First-principles data

Janus PtSSe in No. 156 by DFT (r2SCAN) (remark: doubtful) → DOS within ~0.2 eV of EF 0.113 states/eV per atom
Mg5ZnO6 (magnesium zinc oxide) in No. 12, (100) surface plane, 6.3 Å thin film by DFT (PBEsol) → surface energy per unit area 1.00 J/m²
OsSe2 (osmium diselenide) in No. 58, (010) surface plane, 8.9 Å thin film by PW91 → work function 4.89 eV
HfSiO4 in Cmmm, (010) surface, 9.8 Å film by DFT (PBEsol) → mean nearest-neighbor separation 1.854 Å, slab thickness d between the centres of the outermost atoms 8.889 Å, minimum interatomic distance 1.726 Å
InGaAl2O6 (indium gallium aluminum oxide) in No. 8 by DFT (PBEsol) → electron band mass 0.29 m_e
Sn3Ge3P7N in No. 174 by MACE-MPA-0 (machine-learned potential) → cell volume per atom 26.8 Å³/atom
chalcopyrite CuBS2, Cl(S), sublattice concentration 1/16 by DFT (PBE) → substitutional energy 1.44 eV
BiYO2Cl2, atomically thin sheet by DFT (PBEsol) → ionization potential 6.92 eV
GeSb2Se2Te2 in No. 160, atomically thin sheet, 1L by HSE03 → theoretical Eg 0.74 eV
TiTaSi4 (titanium tantalum silicide) in No. 12, (110) surface plane, 10.2 Å thin film by DFT (PBEsol) → mean nearest-neighbor separation 2.478 Å, slab thickness d between the centres of the outermost atoms 9.133 Å, minimum interatomic distance 2.377 Å
GeSi3O8 in No. 65, F(O) (site 1 of 3), sublattice concentration 1/16 by DFT (PBEsol) → substitutional energy 2.70 eV
YAlO3 in R-3c, (11-20) surface, 10.6 Å film by DFT (PBE) → EA 2.46 eV
GeBi2Sb2Se7 in No. 156, Pb(Sb) (site 2 of 2), sublattice concentration 1/6 by rVV10 → cell length a 4.163 Å, cell parameter along the c axis 22.56 Å, average distance from the dopant site to its 6 nearest neighbors 3.082 Å, relative change in volume per atom 0.026 %
Ti2NCl in P-3m1, (10-10) surface, 7.9 Å film by DFT (PBEsol) → DOS within ~0.2 eV of EF 0.579 states/eV per atom
monoclinic dicopper tin trisulfide(010) surface, 11.4 Å thin film by DFT (PBEsol) (remark: doubtful: the gap is so narrow that the bands may be crossed or inverted) → theoretical direct band gap 0.107 eV
TiNbN2 (titanium niobium nitride) in No. 141, Ta(Nb), with 10% tantalum by DFT (r2SCAN) (remark: doubtful: the cells may differ in a second way, such as a distortion that only some of them made, so their differences needn't come from the stated change) → cell length a 4.344 Å, cell parameter along the c axis 8.623 Å, average distance from the dopant site to its 6 nearest neighbors 2.132 Å
Mn2NiPd3Ge3 (manganese nickel palladium germanide) in No. 38 by DFT (PBEsol) → average distance d_avg from Ni to the 13 nearest atoms 2.754 Å
B2 FeCo(110) surface in No. 221, 9.9 Å thin film by DFT (PBEsol) → net magnetization 2.23 Bohr magnetons per atom
CdI2-type iron diiodide, neutral H(i), 24 atoms/cell by rev-vdW-DF2 → DOS within ~0.4 eV of EF 0.690 states/eV per atom, spin polarisation of the electronic states near the Fermi level -19.21 %, net spin magnetic moment per cell 0.403 Bohr magnetons, maximum local spin moment 3.343 Bohr magnetons
Ag-Cu-Sn compound AgCu2Sn in No. 187, (11-20) surface plane, 8.1 Å thin film by r²SCAN+D3(BJ) (remark: doubtful: the cells may differ in a second way, such as a distortion that only some of them made, so their differences needn't come from the stated change) → DOS within ~0.2 eV of EF 0.256 states/eV per atom
LuNbO4 in P2/c, (001) surface, 10.5 Å film by DFT (PBE) → EA 4.06 eV
MgZn3O4 (magnesium zinc oxide) in No. 156 by SevenNet-l3i5 (machine-learned potential) → cell volume per atom 12.4 Å³/atom
alpha-molybdic oxide in No. 62, atomically thin sheet, 1L by vdW-DF-cx → electron band mass 0.59 m_e
Si7Ge in P-43m by WC → shear modulus (VRH average) 58.83 GPa, E_VRH 144.3 GPa, enthalpy of mixing ΔH_mix with respect to pure Fd-3m silicon and Fd-3m germanium 5.748 meV per atom, isotropic Poisson ratio (VRH) 0.227, hardness (Vickers, empirical estimate) 8.883 GPa, longitudinal wave velocity of the polycrystalline aggregate 7.853 km s⁻¹